crystal & case & theory & remark & result \\
\hline
amorphous Ag10Se90 & - & r²SCAN+rVV10 & a learned potential made the glass; this method failed its lab check; its conductivities tend to be low & harmonic (Allen-Feldman) thermal conductivity at 600 K 0.150 W/m·K \\
amorphous Al2O3–SiO2–Y2O3 (34.5 mol% Al2O3, 56.1 mol% SiO2, 9.4 mol% Y2O3) & - & HSE06 & a learned potential made the glass & calculated band gap including tail states 5.669 eV \\
Ti60Zr40 glass & - & r2SCAN & a learned potential made the glass; some cells are partly ordered & volumetric mass density 5.49 g/cc \\
amorphous P15Si5Te50S30 & - & r²SCAN+rVV10 & a learned potential made the glass; the alloy has partly unmixed & harmonic phonon specific heat at 500 K 0.303 kJ/(kg K); harmonic phonon specific heat at 600 K 0.306 kJ/(kg K) \\
amorphous Ge31Te41.4Se27.6 & - & r²SCAN+D3 & a learned potential made the glass & ΔE_f -0.039 eV/atom \\
amorphous Zr85La15 oxynitride with 20% N & - & r²SCAN+rVV10 & a learned potential made the glass & harmonic phonon specific heat at 100 K 0.172 kJ/(kg K); harmonic phonon specific heat at 150 K 0.264 kJ/(kg K); harmonic phonon specific heat at 200 K 0.334 kJ/(kg K); harmonic phonon specific heat at 250 K 0.385 kJ/(kg K); harmonic phonon specific heat at 300 K 0.422 kJ/(kg K); harmonic phonon specific heat at 400 K 0.467 kJ/(kg K) \\
amorphous O60Sr20Ti20 & point defect C(i), mean value for the sites sampled & r2SCAN & the same calculation in HSE06 failed its lab check; a learned potential made the glass & (1-/3-) defect level above the top of the valence band 3.42 eV; (2-/4-) defect level above the top of the valence band 3.60 eV; (2+/1-) defect level above the top of the valence band 2.80 eV; (1+/2-) defect level above the top of the valence band 2.87 eV; (2+/2-) defect level above the top of the valence band 2.88 eV \\
amorphous In2O3–SnO2–Al2O3–ZnO (37.3 mol% In2O3, 41.8 mol% SnO2, 11.9 mol% Al2O3, 9 mol% ZnO) & - & r²SCAN+rVV10 & a learned potential made the glass; this method failed its lab check; its conductivities tend to be low & k_AF (T = 300 K) 0.776 W/m·K; thermal diffusivity (300 K) 0.315 mm²/s \\
amorphous Te75As15Si10 & - & r²SCAN+rVV10 & a learned potential made the glass & harmonic phonon specific heat at 500 K 0.224 kJ/(kg K); harmonic phonon specific heat at 600 K 0.225 kJ/(kg K) \\
Fe55P19Co18B8 glass & - & r2SCAN & a learned potential made the glass & volumetric mass density 7.20 g/cc \\
amorphous Al54Mg28Ti10Si8 oxide & - & a learned potential & - & density (d) 2.936 g/cc; total atom concentration 83.945 atoms/nm³; mean cationic coordination number 4.550 \\
amorphous B76H24 at 2.201 g/cm³ & - & r²SCAN+rVV10 & a learned potential made the glass & Young modulus 289.385 GPa; mean number of nearest neighbours 6.195; mean bond distance 1.759 Å; energy of formation 0.137 eV/atom; pressure (−Tr(σ)/3) 13.945 GPa \\
amorphous Si68H32 at 1.842 g/cm³ & - & r²SCAN+rVV10 & a learned potential made the glass; the alloy has partly unmixed & harmonic phonon specific heat at 100 K 0.327 kJ/(kg K); harmonic phonon specific heat at 150 K 0.508 kJ/(kg K); harmonic phonon specific heat at 200 K 0.658 kJ/(kg K); harmonic phonon specific heat at 250 K 0.771 kJ/(kg K); harmonic phonon specific heat at 300 K 0.854 kJ/(kg K); harmonic phonon specific heat at 400 K 0.963 kJ/(kg K) \\
amorphous Si47La27Y26 oxide & - & a learned potential & - & density (d) 4.334 g/cc; total atom concentration 70.255 atoms/nm³; mean cationic coordination number 5.598 \\
amorphous Hf33.33O66.67 & point defect Os(Hf), mean value for the sites sampled & HSE06 & this method missed its lab check; a learned potential made the glass & vertical charge transition level above the VBM, charge +2 to +1 2.89 eV; vertical charge transition level below the CBM, charge +2 to +1 2.73 eV; vertical charge transition level above the VBM, charge +1 to +2 0.40 eV; vertical charge transition level below the CBM, charge +1 to +2 5.21 eV; vertical charge transition level above the VBM, charge +1 to 0 3.67 eV; vertical charge transition level below the CBM, charge +1 to 0 1.95 eV \\
amorphous HfO2–Nb2O5–Sc2O3–ZrO2 (74.3 mol% HfO2, 13.8 mol% Nb2O5, 6 mol% Sc2O3, 6 mol% ZrO2) & - & r²SCAN+rVV10 & a learned potential made the glass & electronic dielectric constant ε_el 4.45; total static dielectric constant 19.7 \\
amorphous SiO2–SrO (63 mol% SiO2, 37 mol% SrO) & - & r²SCAN with HSE06's shift & a learned potential made the glass & calculated E_Tauc 6.087 eV; refractive index at a wavelength of 633 nm 1.604 \\
amorphous SiO2 & Gd on Si's site, mean over sites & HSE06 & this method failed its lab check; a learned potential made the glass; HSE06 spreads holes too much in silica & (0/1-) defect level above the top of the valence band 2.05 eV; (0/1-) defect level below the bottom of the conduction band 5.44 eV \\
amorphous Si0.8B0.2O0.39N1.01 & - & r²SCAN+rVV10 & a learned potential made the glass & mass per unit volume 2.783 g/cc; Young modulus 192.481 GPa; mean cationic coordination number ⟨CN⟩ 3.807; mean bond distance 1.671 Å; energy of formation -1.474 eV/atom \\
an amorphous solid of 7.7% H, 50.2% N, 42.1% Si by atoms, at 2.9 g/cm³ & - & r²SCAN+rVV10 & a learned potential made the glass; this method failed its lab check; its conductivities tend to be low & k_AF (T = 300 K) 1.32 W/m·K; thermal diffusivity (300 K) 0.635 mm²/s \\
amorphous Al25Hf12.5O62.5 & point defect Ti(Al) & HSE06 & this method failed its lab check; a learned potential made the glass & site-to-site spread (1σ) of the (+1/0) transition level above the valence band maximum 0.17 eV; site-to-site spread (1σ) of the (0/-1) transition level above the valence band maximum 0.38 eV \\
amorphous SiO2-TiO2-MgO (molar ratio 79:16:5) & - & r²SCAN+rVV10 & a learned potential made the glass & k_min(300 K) in the Cahill-Pohl model 0.98 W/m·K; high-temperature k_min from the Cahill model 1.1 W/m·K; P-wave velocity V_P 5.55 km s⁻¹; transverse sound velocity 3.29 km s⁻¹ \\
amorphous C40H18Si42 (2.102 g/cm3) & - & r²SCAN with HSE06's shift & a learned potential made the glass; this method failed a lab check: refractive index & refractive index at a wavelength of 633 nm 2.463 \\
amorphous Ti48Ta25Ge20Nb7 oxide & - & r²SCAN+rVV10 & a learned potential made the glass & electronic dielectric constant ε_el 4.46; total static dielectric constant 19.4 \\